First-principles data

According to HSE06//r2SCAN+rVV10, the reaction HCl(g) → Cl(surface) + 1/2 H2(g) on initially unpassivated, dimerized silicon (100) in the buckled p(2×2) structure, after adsorbing 5.1 chlorine atoms per nm² (1.18 nm² cell) (remark: r2SCAN+rVV10 missed its lab check on metals) has an integral reaction energy at this coverage, averaged from zero coverage of -1.69 eV. According to rev-vdW-DF2//r2SCAN+rVV10, the reaction 1/2 I2(g) → I(surface) on initially clean Al(110) after adsorption of 2.2 I atoms per nm² (0.90 nm² cell) (remark: r2SCAN+rVV10 missed its lab check) has an integral reaction energy at this coverage, averaged from zero coverage of -1.61 eV and a coverage-averaged reaction energy, 1.1 nm⁻² → this coverage of -1.64 eV. According to r2SCAN+rVV10, the reaction HCl(g) → Cl(surface) + 1/2 H2(g) on initially clean Cu(100) after adsorption of 3.9 Cl atoms per nm² (1.01 nm² cell) (remark: this method missed its lab check) has an integral reaction energy at this coverage, averaged from zero coverage of -1.54 eV. At the RPBE//r2SCAN+rVV10 level, the reaction HF(g) → HF(surface, split or whole) on initially bare m-HfO2(-111) after adsorption of 1.5 HF/nm² (1.31 nm² cell) (remark: not checked against measurements) shows an integral reaction energy at this coverage, averaged from zero coverage of -1.44 eV and a coverage-averaged reaction energy, 0.8 nm⁻² → this coverage of -1.48 eV. At the r2SCAN+rVV10 level, the reaction HF(g) → F(surface) + 1/2 H2(g) on TiN(100) surface carrying 1.4 adsorbed fluorine atoms per nm², with no adsorbates beforehand (0.71 nm² cell) (remark: not checked against measurements) shows an integral reaction energy at this coverage, averaged from zero coverage of -1.85 eV. At the RPBE//r2SCAN+rVV10 level, the reaction OH(surface) + HF(g) → F(surface) + H2O(g) on restructured amorphous Al2O3 bearing OH groups, of which 0.9 per nm² have been replaced with fluorine (1.11 nm² cell) (remark: not checked against measurements; one patch of a glass that a learned potential made) shows an integral reaction energy at this coverage, averaged from zero coverage of -0.64 eV. At the RPA@PBEsol//r2SCAN+rVV10 level, the reaction 1/2 Br2(g) → Br(surface) on initially bare Si0.5Ge0.5(100), with buckled dimers (p(2×2)), after adsorbing 1.6 Br per nm² (1.23 nm² cell) (remark: r2SCAN+rVV10 missed its lab check on metals; one random arrangement of the alloy) shows an integral reaction energy at this coverage, averaged from zero coverage of -2.09 eV. At the HSE06//r2SCAN+rVV10 level, the reaction HCl(g) → HCl(surface, split or whole) on initially bare β-Si3N4(10-10), after adsorbing 2.3 HCl per nm² (1.32 nm² cell) (remark: not checked against measurements; a rebuilt layer, which a real surface needn't reach) shows an integral reaction energy at this coverage, averaged from zero coverage of -4.26 eV and a coverage-averaged reaction energy, 1.5 nm⁻² → this coverage of -4.35 eV. According to RPBE//r2SCAN+rVV10, the reaction HBr(g) → HBr(surface, split or whole) on clean (10-10) surface of AlN following HBr adsorption to a coverage of 1.1 molecules/nm² (0.93 nm² cell) (remark: not checked against measurements) has an integral reaction energy at this coverage, averaged from zero coverage of -2.86 eV.